compound & space group & method & average electron effective mass [m0] \\
\hline
ordered TlI$_{0.5}$Cl$_{0.5}$ & P4/mmm & r2SCAN+rVV10 & 0.37 \\
alpha-quartz GeO2 & P3121 & r²SCAN & 0.42 \\
Li$_3$As & P6$_3$/mmc & r²SCAN & 0.31 \\
TlCuHfSe$_3$ & Cmcm & r²SCAN & 0.63 \\
BiInS3 & R3m & r²SCAN & 0.41 \\
Ca$_3$PbS$_4$ & Pmmm & r²SCAN & 0.52 \\
LiLuO$_2$ & I4$_1$/amd & r²SCAN & 0.45 \\
kotoite-type Cd$_3$(BO$_3$)$_2$ & - & r²SCAN & 0.38 \\
AlGeSe & R$\bar{3}$m & r²SCAN & 0.54 \\
Sr3SiO & Imma & r²SCAN & 0.22 \\
GaAlS$_3$ & Cc & r2SCAN+rVV10 & 0.58 \\
SrMn$_2$N$_2$ & I4/mmm & r²SCAN & 0.32 \\
CdSnTeO$_6$ & P312 & r²SCAN & 0.20 \\
K2ZrV2O8 & P-3 & r²SCAN & 2.46 \\
KLiO & P63/mmc & r²SCAN & 0.46 \\
InTeCl & P2$_1$/c & r2SCAN+rVV10 & 1.37 \\
SrBe2As2 & P-3m1 & HSE06 with spin-orbit coupling where it matters & 0.42 \\
NbSe$_2$Br$_2$ & P$\bar{1}$ & r2SCAN+rVV10 & 1.34 \\
CaWN$_3$ & C2/m & r²SCAN & 1.18 \\
Ca$_2$MnCdSb$_2$F$_2$ & P$\bar{4}$m2 & r²SCAN & 1.12 \\
Pb$_2$InI$_5$ & I4/mcm & r2SCAN+rVV10 & 0.46 \\
ZnCN$_2$ & I$\bar{4}$2d & r2SCAN+D4 & 0.78 \\
AcBiOS$_2$ & C2/m & r²SCAN & 0.43 \\
MgCd$_2$As$_2$ & P$\bar{3}$m1 & r2SCAN+rVV10 & 0.18 \\
CdHSBr & P63mc & r²SCAN & 0.28 \\
Sr$_3$Sc$_2$O$_5$I$_2$ & Cmcm & r2SCAN, without spin-orbit coupling & 0.89 \\
chalcopyrite LiInTe$_2$ & - & r2SCAN+rVV10 & 0.28 \\
KGe$_2$N$_3$ & Cmc2$_1$ & r²SCAN & 0.27 \\
LiMn$_2$CuAs$_2$ & Ibam & r²SCAN & 1.15 \\
OsSbSe & P2$_1$/c & r²SCAN & 1.78 \\
LiSrSb & P$\bar{6}$m2 & r²SCAN & 0.69 \\
Sr2CaWO6 & I4/m & r²SCAN & 1.03 \\